Q: What does RPBE//rev-vdW-DF2 give for SiH3SiHSiH3* on Co/Si-terminated CoSi(100) precovered with 8.5 Cl*/nm² (supercell area of 1.17 nm²) (remark: the same calculation in rev-vdW-DF2 missed its lab check on clean surfaces; the surface itself rearranges; the layer rearranges into a higher form than its reference, and a lower one may exist)?
A: The formation energy referenced to gas-phase SiH4 and H2 is 2.27 eV and the ΔE_ads relative to the clean surface (positive = weaker adsorption) is 4.43 eV.

Task: estimate the optB88-vdW//rev-vdW-DF2 result for the reaction Al(CH3)3* → Al(CH3)2* + CH3* on Al-terminated θ-CuAl2(001) precovered with 3.8 (Cp) per nm² (1.83 nm² cell) (remark: the same calculation in rev-vdW-DF2 missed its lab check on clean surfaces' barriers; the barrier may be far too high, as the path may not begin at the reactant's lowest pose; the surface itself rearranges; the layer rearranges into a higher form than its reference, and a lower one may exist; the search may have missed a lower arrangement of the layer).
Answer: E_TS − E(gas-phase reactant) 0.68 eV

Task: estimate the PW6B95-D3(BJ) on a saddle from the learned potential OrbMol-v2 result for the gas-phase reaction Hf(CH3O)3Cp + Si(OH)3(Si(OH)3) → Hf(Si(OH)3)(CH3O)2Cp + Si(OH)3(OCH3) (second reactant: a molecular model of an oxygen vacancy, which is an Si-Si bond; surface modeled: silica) (remark: not checked against measurements; DFT didn't confirm this saddle).
Answer: TS electronic energy relative to the isolated reactants (singlet surface, step 2 of 2) -26.4 kJ mol⁻¹

Q: What does r2SCAN+rVV10 give for a surface O atom (bonded to H and Ga, and to In of the adsorbate; donating an H bond to O; level with the adsorbate-free surface's top heavy atom; one of 2 alike) beside the adsorbed product of the step O-H* + InMe3 → O-InMe2* + CH4 on GaN(0001) surface with 3/4 of the topmost Ga atoms terminated by OH and the remaining 1/4 by H2O (adsorbate coverage of 0.95 per nm²) (remark: the slab has an unscreened polarization field; the surface is metastable, as it has a lower form; the product may have lower forms)?
A: The internuclear distance of the oxygen-hydrogen bond is 0.99 Å, the internuclear distance of the oxygen-gallium bond is 1.88 Å, the length of the O-In bond to the adsorbed species is 2.19 Å and the length of the hydrogen bond donated to oxygen, measured between H and the acceptor is 1.78 Å.

Q: What does HSE06 ΔSCF on r2SCAN geometries give for a Zn atom (neighbours O at 1.92, 1.92 and 2.06 Å; H at 1.72 Å; nearest metal In at 2.80 Å; 1.72 Å from the defect) at an O vacancy with one H 2.2 Å away (charge -1; as H on metal; the missing O was bonded to 2 In and 1 Ga; the metals nearest to the vacant site are In at 1.4 Å, In at 1.9 Å, Ga at 2.9 Å, Zn at 3.0 Å and Ga at 3.1 Å) in a-InGaZnO4 (low density, 5.53 g/cc) (remark: not checked against measurements; a learned potential made the glass; it may ionize in a larger cell; metals trap two of the electrons, and in HSE06 such forms are almost never as stable as charge +1; without the cell's charged background, about 0.2 eV higher per unit of positive charge)?
A: The Zn 2p XPS binding energy shift vs. the mean over Zn atoms in the defect-free film is -0.31 eV.

Task: estimate the harmonic transition-state theory on rev-vdW-DF2 result for the surface reaction Hf(NH3)I4_ads → Hf(NH2)I4_ads + H_ads on HfN(100), Hf/N termination (remark: this method missed its lab check on barriers; a much lower path may exist).
Answer: log10 of the forward rate constant in s⁻¹ at 200 °C -4.4, log10 of the forward rate constant in s⁻¹ at 300 °C -1.6, log10 of the forward rate constant in s⁻¹ at 400 °C 0.5 and log10(k_rev/s⁻¹) at 300 °C, per site at unit coverages -6.1

Task: estimate the PBEsol result for substitution of Si by Cu at the coincidence interface formed by the Si-terminated (111) surface of CoSi2 and the (0001) surface of Ti (Γ = 1/0.86 atoms/nm², 7:12 interface supercell, twisted by 10.9°, Ti lattice strained -2.2% and -2.2%) (remark: the same calculation in r2SCAN missed its lab check; an idealized interface, with no sites tried inside the Ti; the partner has distorted; the interface was relaxed in a higher electronic state; the conductor would break within itself first).
Answer: solute-induced change in the work of separation per solute atom in the Rice-Wang model, solute on the Ti side after fracture (negative = embrittling) 0.38 eV

Q: What does ωB97M-V/C-PCM//B3LYP-D4 give for the reaction [Si(OH)3–OB(OH)3]⁻(aq) + H2PO4⁻(aq) (Si–O cleavage, borosilicate glass cluster model) (plus 3 explicit H2O, etchant conc. 1 M, proceeding associatively on a path other than the lowest found) (remark: this method missed its lab check; continuum solvation is poor at so high a charge)?
A: The Gibbs free energy barrier at 25 °C (largest rise from the reactants or any preceding minimum) is 61.4 kJ mol⁻¹.

Q: What does PBEsol give for perovskite (SrZrO3)_8 containing 1 substitutional Zn at Sr positions (relaxed to zero stress, space group Pm, pseudocubic a ≤ b ≤ c, monodomain at 0 K, strain clamped) (remark: the same calculation in r2SCAN+rVV10 missed its lab check; the cell is polar, so this may be a frozen ferroelectric's response; its force constants are noisier than usual)?
A: The lowest principal static dielectric constant is 29.3, the middle eigenvalue of ε_static is 33.1 and the static relative permittivity ε_r (maximum principal value) is 35.0.

Q: What does HSE06 ΔSCF on r2SCAN+rVV10 geometries give for an N atom (bonded to 2 C and Si) of intact adsorbed SiH(NMe2)3 on clean β-Si3N4(0001) surface (adsorbate coverage of 0.67 per nm²) (remark: not checked against measurements; the surface is metastable, as it has a lower form; at best metastable, as a reacted form is lower)?
A: The E_B(N 1s) − E_B(N 1s, N bonded to 2 C and Si in gas-phase SiH(NMe2)3) is 1.05 eV.

Q: What does rev-vdW-DF2//r2SCAN+rVV10 give for the reaction NH3(g) → N(surface) + 3/2 H2(g) on Ru(10-10) slab, initially bare, with N surface coverage of 17.4 atoms per square nanometre (0.92 nm² supercell) (remark: r2SCAN+rVV10 missed its lab check; a rebuilt layer, which a real surface needn't reach; r2SCAN+rVV10's magnetism here may be an artefact)?
A: The mean differential reaction energy over the range from zero to this coverage is 0.71 eV.

Task: estimate the r2SCAN with HSE06 band edges result for interstitial iron (Fe_i) in HfSiO4 (#141) (growth conditions chosen to minimise the dopant's formation energy, Fe chemical potential 0 eV referenced to the element) (remark: a lower state may be missing; an unsure finite-size correction; not checked against measurements).
Answer: E_f(q = +4, E_F = E_VBM) -5.28 eV and E_f(q = +3, E_F = E_VBM) -4.98 eV

Q: What does r²SCAN give for rhodium at the magnesium position (RhMg) in MgO (charge +1, atom: O with 1 Rh at 2.08 Å and 5 Mg at 2.12 to 2.15 Å, 2.1 Å from the defect)?
A: The O Bader charge q (ground state) is -1.47 e and the change in O Bader charge relative to the perfect crystal is 0.20 e.

Task: estimate the HSE06 on r2SCAN geometries result for Sc substituting for Al at an a-type threading edge dislocation (TED) in AlN (#186) (Burgers vector 1/3⟨11-20⟩, line along [0001], glide plane (1-100), core structure: 4 ring, one defect per 10.0 Å of line) (remark: not checked against measurements).
Answer: lowest-formation-energy charge state in the dislocation core, E_F at midgap 0.00 e and ground-state charge of the defect in bulk material away from the dislocation, E_F at the middle of the band gap 0.00 e

Q: What does HSE06 on r2SCAN geometries give for an O atom (bonded to 1 In, 1 Ga and 1 Zn; 3.22 Å from the defect) at an O vacancy (charge 0; the missing O was bonded to 2 In and 1 Ga; nearest metals In at 1.3 Å, In at 1.8 Å, Ga at 2.9 Å, Zn at 3.3 Å and Zn at 3.5 Å) in amorphous In-Ga-Zn oxide (In:Ga:Zn = 1:3:2) (remark: such values missed their lab check; a learned potential made the glass)?
A: The ¹⁷O QCC (C_Q) is 4.73 MHz.

Task: estimate the ωB97M-V/SMD//B3LYP-D4 result for the first transition state in the aqueous cleavage of the Ge-Ge bond of Ge(GeH3)(OH)2-GeH3 (a cluster model of germanium) by F⁻ (no further explicit waters, etchant at 1 mol/L, associative path; at this point: Ge-F forms).
Answer: WBI(Ge–Ge_leaving) 0.92, IAO charge on the central Ge atom 0.95 e, IAO atomic charge on the departing Ge atom 0.23 e and Wiberg bond index of the forming Ge–F bond 0.08

Task: estimate the HSE06 result for an O vacancy with added 2 F near the interface of orthorhombic Hf0.5Zr0.5O2(100) on amorphous Al2O3 (0.7 Å into the amorphous Al2O3 from interface 1) (remark: one site in one model; this method missed its lab check).
Answer: isotropic 17O hyperfine parameter at the most spin-polarized atom in charge state +1 -53.8 MHz

Q: What does HSE06 give for manganese at the silicon position (MnSi) in zincblende SiC (3C polytype, charge state 0, S = 3/2, approximately Cs symmetry)?
A: The combined contribution of all carbon atoms to the net spin magnetisation is -0.53 electrons, the combined contribution of all manganese atoms to the net spin magnetisation is 3.36 electrons and the combined contribution of all silicon atoms to the net spin magnetisation is 0.17 electrons.

Task: estimate the r²SCAN result for an O atom (bonded to 1 In and 2 Ga; 3.16 Å from the defect) at an O vacancy holding one H (charge -1; as H on metal; the missing O was bonded to 3 In and 1 Ga; nearest metals In at 1.6 Å, Ga at 1.7 Å, In at 2.4 Å, In at 2.4 Å and Ga at 3.6 Å) in amorphous indium-gallium oxide (1:1 In:Ga) (remark: not checked against measurements; a learned potential made the glass; metals trap two of the electrons, and in HSE06 such forms are almost never as stable as charge +1; without the cell's charged background, about 0.2 eV higher per unit of positive charge; with the core hole its sign may differ).
Answer: O 1s binding energy shift without final-state effects, relative to the O average in the defect-free film 0.41 eV and initial-state ΔBE(O 1s) vs. the same atom without the defect -0.25 eV

Q: What does HSE06 give for V_O near the a-La2O3/a-HfO2 interface (a-HfO2 side, 1.3 Å from interface 1, local coordination 3 Hf + 1 La, Fermi level at the valence band maximum of a-La2O3, O2 molecule reference) (remark: one site in one model; the defect moves or rebonds away from this site; a lower structure may be missing; not checked against measurements)?
A: The formation energy of the defect with charge q = +2 is -1.37 eV.

Task: estimate the r2SCAN + T-matrix and Boltzmann transport result for chromium at the aluminum position (CrAl) in zincblende AlP (+1 charge state with 2 unpaired e⁻, excluding scattering by free carriers) (remark: this method missed its lab check on dopants that give free carriers; the defect's scattering is probably a little low; leaves out scattering by the defect's spin or reorientation).
Answer: n_defect for a 10% reduction in κ_L at room temperature 1.5e+19 cm⁻³ and n_defect for a 50% reduction in κ_L at room temperature 2.1e+20 cm⁻³

Q: What does collision-limit rate theory on ωB97M-V//ωB97X-D3(BJ) give for the gas-phase protolysis HfHF3 + H2 → HfH2F2 + HF (remark: this method missed its lab check on rates; no saddle was found, and the real rate may be far lower)?
A: The upper limit to log₁₀ k at 100 °C (high-pressure limit, k in cm³ molecule⁻¹ s⁻¹) is -38.5, the upper limit to log₁₀ k at 200 °C (high-pressure limit, k in cm³ molecule⁻¹ s⁻¹) is -32.0, the upper limit to log₁₀ k at 300 °C (high-pressure limit, k in cm³ molecule⁻¹ s⁻¹) is -27.8 and the upper limit to log₁₀ k at 400 °C (high-pressure limit, k in cm³ molecule⁻¹ s⁻¹) is -24.9.

Q: What does r2SCAN on HSE06 geometries give for a calcium–fluorine defect pair (CaAl–FO) in α-Al2O3 (#167) (charge +1, spin 1/2, about C1 symmetry, nucleus: Ca with 5 O at 2.07 to 2.30 Å and 1 F at 2.10 Å, part of the defect, 4.06 Å from the atom with the most spin)?
A: The local spin population from Voronoi analysis is 0.013 electrons.

Q: What does r²SCAN give for Ge on Ga's site with added H near the interface of SiO2 on the polar faces of GaN (at a depth of 3.2 Å in GaN, measured from interface 1 between its Ga face (0001) and SiO2) (remark: one site in one model; this method missed its lab check)?
A: The N-H bond length, charge state +2 is 1.016 Å, the harmonic N-H stretch wavenumber, charge state +2 is 3480 cm-1, the anharmonic N-H stretch vibration wavenumber, q = +2 is 3323 cm-1, the harmonic N–deuterium stretch wavenumber, q = +2 is 2543 cm-1 and the N-D stretch frequency including anharmonicity, defect charge +2 is 2458 cm-1.

Q: What does r²SCAN give for Al on Hf's site next to Al on Hf's site in monoclinic HfO2 (P21/c) (net spin 1 μB at charge +1 and 0 μB at charge 0) (remark: the same atoms are lower as another defect; such energies were too low in their lab check)?
A: The E_em for electron capture at q = +1 (vertical, if radiative) is 3.20 eV.

Q: What does harmonic transition-state theory on rev-vdW-DF2 give for Si2H6* → SiH3SiH2* + H* on CsCl-type RuSi(110), Ru/Si termination, 3.1 PF3 per nm² precoverage (supercell area of 0.97 nm²) (remark: this method missed its lab check on clean surfaces' barriers; an adsorbate has partly split; it may split as it lands)?
A: The log10 of the forward rate constant in s⁻¹ at 200 °C is 4.9, the log10 of the forward rate constant in s⁻¹ at 300 °C is 6.3 and the log10 of the forward rate constant in s⁻¹ at 400 °C is 7.3.

Q: What does HSE06 give for an oxygen–vacancy defect pair (OP–VGa) in GaP (charge -1, spin 1/2, about C1 symmetry, nucleus: Ga with 4 P at 2.36 to 2.41 Å, 5.58 Å from the atom with the most spin) (remark: the isotropic part lacks core polarization)?
A: The ⁶⁹Ga principal hyperfine coupling constant (smallest in magnitude) is 31.4 MHz, the middle principal value of A(⁶⁹Ga) by magnitude is 34.0 MHz and the gallium-69 hyperfine parameter along the principal axis of strongest coupling is 60.3 MHz.

Q: What does r²SCAN give for the CsCl-type NiAl Σ3 (111)[1-10] symmetric tilt boundary with Zn replacing Al (solute coverage of 3.52 nm⁻²) (remark: the solute's site lies off the boundary plane)?
A: The minimum Zn-Ni internuclear distance is 2.36 Å, the minimum Zn-Al internuclear distance is 2.81 Å, the Bader-analysis charge state of the zinc solute (negative = electrons gained) is 0.14 e and the Δδ_n (normal expansion, relative to clean GB) is -0.01 Å.

Q: What does r2SCAN+rVV10 give for a 4-atom Re cluster on bare C54-TiSi2(001) (minimum-energy surface-parallel geometry) (remark: the thin slab distorts; the surface is metastable, as it has a lower form)?
A: The shortest Re-Re internuclear distance in the cluster is 2.43 Å, the shortest adsorbate–Si(surface) distance is 2.37 Å, the Bader net charge on the supported cluster (positive = electron-deficient) is -2.29 e, the Σm_Hirshfeld over the cluster atoms (spin only) is 0.0 μB and the adhesion energy from a single-point free-cluster reference at the supported geometry (positive if bound) is 15.64 eV.

Task: estimate the HSE06 result for osmium at the gallium position (OsGa) in β-Ga2O3 (#12) (charge +1, spin 1, on the Ga site with 6 O at a mean 2.00 Å, about Cs symmetry, nucleus: Ga with 4 O at 1.82 to 1.90 Å, 3.36 Å from the atom with the most spin) (remark: the isotropic part lacks core polarization).
Answer: A_iso(⁶⁹Ga) 23.1 MHz and b(⁶⁹Ga) (axial hf term, A∥ = a + 2b) 1.80 MHz

Task: estimate the ωB97M-V/SMD//B3LYP-D4 result for hydrolysis of the In–As bond in the InAs cluster model In(OH)2(H2O)-AsH2 by H2O in aqueous solution (model with 3 extra explicit waters, bond hydrolysis in pure water) (remark: this method missed its lab check; the metal has fewer neighbors than in many solids, so may react far more easily than its film; the metal may hold too few waters; ωB97M-V's barriers on metals are below measured ones).
Answer: log10 k (Eyring, per bond, k in s⁻¹, 25 °C, pure water) -5.6

Task: estimate the RPBE//rev-vdW-DF2 result for the reaction Ir(cod)(Cp)* + O* → Ir(cod)* + cyclo[CH(O)CHCHCHCH]* on Ir(211) (cod: 1,5-cyclooctadiene) (remark: an adsorbate's ring lies on the surface, and has nearly left its metal; the saddle is only one stage's, and another may be higher; the barrier may be far too high, as the path may not begin at the reactant's lowest pose; DFT didn't follow the whole path).
Answer: activation energy relative to the separately adsorbed reactants 2.84 eV